First-principles data

tetragonal (P42/nmc) Hf0.75Zr0.25O2 with uncompensated O vacancies on 1.56% of the O sites, stress-free, Hf24Zr8O63 SQS supercell, one configuration by r2SCAN (remark: not checked against measurements) -> mean optical permittivity 4.99
t-phase Hf0.5Zr0.5O2 (P42/nmc) doped with 6.25% Gd (cation-site basis) and 3.12% F (anion-site basis), stress-free, Hf15Zr15Gd2O62F2 SQS supercell, one configuration by r2SCAN+rVV10 (remark: not checked against measurements) -> mean optical permittivity 4.83
monoclinic (P21/c) ZrO2 with Gd on 6.25% of the cation sites and Ta on 6.25% of the cation sites, stress-free, one quasi-random Zr28Gd2Ta2O64 cell by PBEsol (remark: not checked against measurements) -> mean optical permittivity 5.31
monoclinic (P21/c) HfO2 with Y on 12.5% of the cation sites and Nb on 12.5% of the cation sites, stress-free, one quasi-random Hf24Y4Nb4O64 cell by r2SCAN+rVV10 (remark: not checked against measurements) -> mean optical permittivity 4.75